First-principles data

crystal  symmetry  system  theory  remark  result
Cs2PdH4  P42/mnm  holes  HSE06 + SOC  The holes are so heavy that they may hop rather than move in bands, which the calculation assumes  peak τ-scaled power factor σS²/τ at 300 K 12 ×10¹⁰ W/(m K² s); peak τ-scaled power factor σS²/τ at 600 K 15 ×10¹⁰ W/(m K² s); peak τ-scaled power factor σS²/τ at 900 K 17 ×10¹⁰ W/(m K² s)
Zn₃HgO₄  Pmn2₁, #31  valence-band holes  HSE06 + SOC  -  maximum PF/τ at 300 K with a Seebeck coefficient of at least 100 μV/K in magnitude 9.9 ×10¹⁰ W/(m K² s)
Ti₅Na₄O₁₂  C2/m, #12  valence-band holes  r2SCAN + SOC  -  peak τ-scaled power factor σS²/τ at 600 K 20 ×10¹⁰ W/(m K² s); peak τ-scaled power factor σS²/τ at 900 K 27 ×10¹⁰ W/(m K² s)
BaGe2P2  P42mc  holes  HSE06 + SOC  -  peak τ-scaled power factor σS²/τ at 300 K 5.4 ×10¹⁰ W/(m K² s); peak τ-scaled power factor σS²/τ at 600 K 13 ×10¹⁰ W/(m K² s)
AlRh₅Sc₂B₂  P4/mbm, #127  valence-band holes  r2SCAN + SOC  The undoped crystal's own electrons and holes change the coefficient by 10 μV/K or more up to 10²¹ per cm³ at 300 K, up to 10²¹ at 600 K and up to 10²¹ at 900 K, and the second set's often at heavier doping and lower temperature too. Those values hang on the overlap, and on giving electrons and holes the same relaxation time. r2SCAN can close a real gap  peak τ-scaled power factor σS²/τ at 600 K 19 ×10¹⁰ W/(m K² s); peak τ-scaled power factor σS²/τ at 900 K 19 ×10¹⁰ W/(m K² s)
Sn₇Ti₃O₂₀  Cmmm, #65  mobile electrons  HSE06 + SOC  -  peak τ-scaled power factor σS²/τ at 900 K 17 ×10¹⁰ W/(m K² s)
KLiSO4  P31c  holes  HSE06 + SOC  -  peak τ-scaled power factor σS²/τ at 600 K 24 ×10¹⁰ W/(m K² s); peak τ-scaled power factor σS²/τ at 900 K 22 ×10¹⁰ W/(m K² s)
TiGa₂O₅  P2₁, #4  valence-band holes  r2SCAN + SOC  -  peak τ-scaled power factor σS²/τ at 900 K 16 ×10¹⁰ W/(m K² s)
AuCuTeSe₃  P2₁/m, #11  mobile electrons  r2SCAN + SOC  The undoped crystal's own electrons and holes change the coefficient by 10 μV/K or more up to 10¹⁹ per cm³ at 300 K, up to 10²⁰ at 600 K and up to 10²⁰ at 900 K, and the second set's often at heavier doping and lower temperature too. Those values hang on the gap, and on giving electrons and holes the same relaxation time. r2SCAN usually makes a gap too narrow. HSE06 gives these bands a gap of 0.37 eV  maximum PF/τ at 600 K with a Seebeck coefficient of at least 100 μV/K in magnitude 9.9 ×10¹⁰ W/(m K² s); maximum PF/τ at 900 K with a Seebeck coefficient of at least 100 μV/K in magnitude 20 ×10¹⁰ W/(m K² s)
MoW₂Te₄Se₂  P3m1, #156  valence-band holes  r2SCAN + SOC  The undoped crystal's own electrons and holes change the coefficient by 10 μV/K or more up to 10¹⁸ per cm³ at 300 K, up to 10¹⁹ at 600 K and up to 10²⁰ at 900 K, and the second set's often at heavier doping and lower temperature too. Those values, of which some even have their sign reversed, hang on the gap, and on giving electrons and holes the same relaxation time. r2SCAN usually makes a gap too narrow. HSE06 gives these bands a gap of 0.38 eV  maximum PF/τ at 600 K with a Seebeck coefficient of at least 100 μV/K in magnitude 3.6 ×10¹⁰ W/(m K² s)
Bi₂TeI  R3̄m, #166  valence-band holes  r2SCAN + SOC  The undoped crystal's own electrons and holes change the coefficient by 10 μV/K or more up to 10²⁰ per cm³ at 300 K, up to 10²⁰ at 600 K and up to 10²¹ at 900 K, and the second set's often at heavier doping and lower temperature too. Those values, of which some even have their sign reversed, hang on the overlap, and on giving electrons and holes the same relaxation time. r2SCAN can close a real gap. HSE06 gives these bands no gap  peak τ-scaled power factor σS²/τ at 300 K 5.4 ×10¹⁰ W/(m K² s); peak τ-scaled power factor σS²/τ at 600 K 4.2 ×10¹⁰ W/(m K² s); peak τ-scaled power factor σS²/τ at 900 K 5.2 ×10¹⁰ W/(m K² s)
Cu₂RbBr₃  Cmcm, #63  valence-band holes  HSE06 + SOC  The holes are so heavy that they may hop rather than move in bands, which the calculation assumes  peak τ-scaled power factor σS²/τ at 300 K 7.2 ×10¹⁰ W/(m K² s); peak τ-scaled power factor σS²/τ at 600 K 10 ×10¹⁰ W/(m K² s); peak τ-scaled power factor σS²/τ at 900 K 11 ×10¹⁰ W/(m K² s)
W3Te2Se4  P-6m2  holes  r2SCAN + SOC  The undoped crystal's own electrons and holes change the coefficient by 10 μV/K or more up to 10¹⁸ per cm³ at 600 K and up to 10¹⁹ at 900 K, and the second set's often at heavier doping and lower temperature too. Those values, of which some even have their sign reversed, hang on the gap, and on giving electrons and holes the same relaxation time. r2SCAN usually makes a gap too narrow. HSE06 gives these bands a gap of 0.77 eV  maximum PF/τ at 300 K with a Seebeck coefficient of at least 100 μV/K in magnitude 2.4 ×10¹⁰ W/(m K² s); maximum PF/τ at 600 K with a Seebeck coefficient of at least 100 μV/K in magnitude 4.9 ×10¹⁰ W/(m K² s)
HgIn4P4S  R3m  holes  r2SCAN + SOC  The undoped crystal's own electrons and holes change the coefficient by 10 μV/K or more up to 10¹⁸ per cm³ at 900 K, and the second set's often at heavier doping and lower temperature too. Those values hang on the gap, and on giving electrons and holes the same relaxation time. r2SCAN usually makes a gap too narrow. HSE06 gives these bands a gap of 1.16 eV  maximum PF/τ at 600 K with a Seebeck coefficient of at least 100 μV/K in magnitude 24 ×10¹⁰ W/(m K² s)
Bi₂Ge₂Se₅  P3̄m1, #164  valence-band holes  HSE06 + SOC  -  peak τ-scaled power factor σS²/τ at 300 K 27 ×10¹⁰ W/(m K² s); peak τ-scaled power factor σS²/τ at 600 K 62 ×10¹⁰ W/(m K² s); peak τ-scaled power factor σS²/τ at 900 K 80 ×10¹⁰ W/(m K² s)
MoW₃S₈  P6̄m2, #187  valence-band holes  HSE06 + SOC  -  maximum PF/τ at 300 K with a Seebeck coefficient of at least 100 μV/K in magnitude 2.4 ×10¹⁰ W/(m K² s); maximum PF/τ at 600 K with a Seebeck coefficient of at least 100 μV/K in magnitude 8.0 ×10¹⁰ W/(m K² s); maximum PF/τ at 900 K with a Seebeck coefficient of at least 100 μV/K in magnitude 23 ×10¹⁰ W/(m K² s)
Pb₃La₅P  P6₃/mcm, #193  valence-band holes  r2SCAN + SOC  The undoped crystal's own electrons and holes change the coefficient by 10 μV/K or more up to 10²⁰ per cm³ at 300 K, up to 10²¹ at 600 K and up to 10²¹ at 900 K, and the second set's often at heavier doping and lower temperature too. Those values, of which some even have their sign reversed, hang on the gap, and on giving electrons and holes the same relaxation time. r2SCAN can close a real gap  peak τ-scaled power factor σS²/τ at 900 K 1.1 ×10¹⁰ W/(m K² s)
Ge3As2Te6  R-3m  electrons  r2SCAN + SOC  The undoped crystal's own electrons and holes change the coefficient by 10 μV/K or more up to 10¹⁸ per cm³ at 300 K, up to 10²⁰ at 600 K and up to 10²⁰ at 900 K, and the second set's often at heavier doping and lower temperature too. Those values, of which some even have their sign reversed, hang on the gap, and on giving electrons and holes the same relaxation time. r2SCAN usually makes a gap too narrow  peak τ-scaled power factor σS²/τ at 300 K 37 ×10¹⁰ W/(m K² s); peak τ-scaled power factor σS²/τ at 600 K 100 ×10¹⁰ W/(m K² s); peak τ-scaled power factor σS²/τ at 900 K 160 ×10¹⁰ W/(m K² s)
Sn₂Sb₂Te₄S  P3̄m1, #164  mobile electrons  r2SCAN + SOC  The undoped crystal's own electrons and holes change the coefficient by 10 μV/K or more up to 10¹⁸ per cm³ at 300 K, up to 10¹⁹ at 600 K and up to 10²⁰ at 900 K, and the second set's often at heavier doping and lower temperature too. Those values, of which some even have their sign reversed, hang on the gap, and on giving electrons and holes the same relaxation time. r2SCAN usually makes a gap too narrow. HSE06 gives these bands a gap of 0.11 eV  maximum PF/τ at 300 K with a Seebeck coefficient of at least 100 μV/K in magnitude 2.9 ×10¹⁰ W/(m K² s); maximum PF/τ at 600 K with a Seebeck coefficient of at least 100 μV/K in magnitude 54 ×10¹⁰ W/(m K² s)
ZnS (zinc sulfide)  P3m1, #156  valence-band holes  HSE06 + SOC  -  maximum PF/τ at 300 K with a Seebeck coefficient of at least 100 μV/K in magnitude 10 ×10¹⁰ W/(m K² s)
V₂AgLiO₄F₄  P2/c, #13  valence-band holes  HSE06 + SOC  The holes are so heavy that they may hop rather than move in bands, which the calculation assumes  peak τ-scaled power factor σS²/τ at 300 K 3.8 ×10¹⁰ W/(m K² s); peak τ-scaled power factor σS²/τ at 600 K 4.6 ×10¹⁰ W/(m K² s); peak τ-scaled power factor σS²/τ at 900 K 5.4 ×10¹⁰ W/(m K² s)
Sr2SnBiP  P21/m  electrons  HSE06 + SOC  -  maximum PF/τ at 900 K with a Seebeck coefficient of at least 100 μV/K in magnitude 31 ×10¹⁰ W/(m K² s)
beta′-Mg₉Si₅  -  valence-band holes  r2SCAN + SOC  The undoped crystal's own electrons and holes change the coefficient by 10 μV/K or more up to 10¹⁹ per cm³ at 300 K, up to 10¹⁹ at 600 K and up to 10²⁰ at 900 K, and the second set's often at heavier doping and lower temperature too. Those values, of which some even have their sign reversed, hang on the gap, and on giving electrons and holes the same relaxation time. r2SCAN usually makes a gap too narrow. HSE06 gives these bands a gap of 0.17 eV  peak τ-scaled power factor σS²/τ at 900 K 74 ×10¹⁰ W/(m K² s)
α-BiSeO₃Cl  -  mobile electrons  HSE06 + SOC  -  peak τ-scaled power factor σS²/τ at 900 K 19 ×10¹⁰ W/(m K² s)